DFT results

Ba2CrO3F [P4/nmm]
functional: r2SCAN+U and HSE06
static relative permittivity: 13.7

orthorhombic Sb2Se3 [Pnma]
functional: r2SCAN and r2SCAN+rVV10
static relative permittivity: 72.6
measured: static permittivity = 110 (approximate, at 10 GHz)

Sr3Fe2O5Br2 [#139]
functional: r2SCAN+U+rVV10 and HSE06
static relative permittivity: 16.3

La3Si6N11 [#100]
functional: r2SCAN
static relative permittivity: 14.1

Ag2SeO4 [#70]
functional: r2SCAN
static relative permittivity: 9.7

La2SiO4(CO3) [#2]
functional: r2SCAN
static relative permittivity: 13.3

Na4Zr2Ge3O12 [R-3c]
functional: r2SCAN
static relative permittivity: 12.9

Ni2(O3)(SO4) [#31]
functional: r2SCAN+U and HSE06
static relative permittivity: 7.6

NpCl3 [P63/m]
functional: r2SCAN+rVV10 and HSE06
static relative permittivity: 9.3

Ba3CaMo2O9 [#5]
functional: r2SCAN+U and HSE06
static relative permittivity: 30.2

Ta9VO25 [I-4]
functional: r2SCAN
static relative permittivity: 41.9

ZnMnTeO6 [#163]
functional: r2SCAN+U and HSE06
static relative permittivity: 13.8

In2CrF6 [#2]
functional: r2SCAN+U and HSE06
static relative permittivity: 8.6

SrCu2O3 [#65]
functional: PBEsol+U
static relative permittivity: 13.5

cubic Ca2Sn
functional: r2SCAN
static relative permittivity: 14.9

MnIn2AlS6 [#15]
functional: r2SCAN and PBEsol+U
static relative permittivity: 20.7